crystal & space group & system & theory & remark & ionisation energy I at the semilocal level [eV] & EA (semi-local DFT) [eV] \\
\hline
NaLiAc2O2Te2 & P4/nmm & (001) surface & r2SCAN+rVV10 & - & 3.59 & 0.77 \\
SrB$_{2}$S$_{4}$ & R$\bar{3}$, #148 & (0001) surface & DFT-r2SCAN & - & 7.29 & 3.97 \\
PbThO$_{3}$ & P4/nmm, #129 & (0 0 1) surface & DFT-r2SCAN & - & 4.77 & 2.15 \\
2H delafossite YCuO$_{2}$ & - & (10$\bar{1}$0) surface & DFT-r2SCAN & - & 5.06 & 2.10 \\
ZnSbO$_{3}$F & Cm, #8 & (0 1 0) surface & r2SCAN+rVV10 & - & 7.93 & 6.40 \\
Ba$_{2}$SnB$_{6}$O$_{12}$ & R$\bar{3}$, #148 & (0001) surface & DFT-r2SCAN & - & 4.66 & 0.94 \\
Cd(OH)F & P212121 & (010) surface, against: Si & r2SCAN+rVV10 & edges about 1.0 eV higher on a face of like energy & 7.36 & 4.80 \\
Cd$_{5}$(SH)S$_{4}$Cl & Pmn2$_{1}$, #31 & (0 1 0) surface & r2SCAN+rVV10 & - & 6.54 & 4.88 \\